individual Co adatom on Pt(111) at +3% (tensile) in-plane biaxial strain | r2SCAN+rVV10 (remark: this method missed its lab check on metal adatoms; the slab's magnetism may be an artefact) | adsorption energy from the free atom (negative if bound) -4.318 eV